crystal	symmetry	system	theory	result
chalcopyrite CdSnSb₂	-	(213) surface	r2SCAN+rVV10	surface energy 0.61 J/m2
Sr₇LaTi₂V₆O₂₄	Amm2	-	DFT (r2SCAN)	density 5.53 g/cm³; energy above competing phases 1 meV/atom; cohesive energy 6.23 eV/atom; states at Fermi level 0.16 per eV per atom
ZnGeC	P3̄	-	DFT (r2SCAN)	magnetic moment 0.00 μB/atom
CaY2O4	I-42d	(100) surface	DFT (r2SCAN)	surface energy 1.23 J/m2
SrCaAgF₅	P2₁/c	-	DFT (r2SCAN)	magnetic moment 0.00 μB/atom
Co2Rh	Pnma	-	DFT (r2SCAN)	largest atomic moment 2.08 μB; magnetisation 1.53 T; size of the spin polarisation at Fermi level 71 %; lead of parallel spins over the best other order 155 meV per magnetic atom
ErCrCoSi₂	Cmme	-	DFT (r2SCAN)	volume 15.5 Å³/atom
Ti₂WO₆	P2₁/m	-	r2SCAN+U	computed band gap 1.48 eV
Lu2Ta3ReRu8OsSn5	P1	(2-12) surface	DFT (r2SCAN)	surface energy 2.14 J/m2
Mn₂NiCu₂	P4₂/m	-	DFT (r2SCAN)	density 8.00 g/cm³; energy above competing phases 80 meV/atom; cohesive energy 3.85 eV/atom; states at Fermi level 0.46 per eV per atom
AuGeSe3	Pbcn	-	r2SCAN+rVV10	volume 28.4 Å³/atom
BiZn₂RhO₅	Cmmm	-	r2SCAN+rVV10	volume 12.3 Å³/atom
Ge₂WSe₇	P2	-	DFT (r2SCAN)	formation energy -0.35 eV/atom
MgCoPdO₃	C2/c	-	r2SCAN+U	computed band gap 0.00 eV
In₂SbSe₅	Pm	NM calculation	r2SCAN+rVV10	density 5.57 g/cm³; cohesive energy 3.18 eV/atom; states at Fermi level 0.067 per eV per atom
In₂W₂O₅	P2₁/c	-	r2SCAN+rVV10	density 8.53 g/cm³; energy above competing phases 36 meV/atom; cohesive energy 5.79 eV/atom; states at Fermi level 0.20 per eV per atom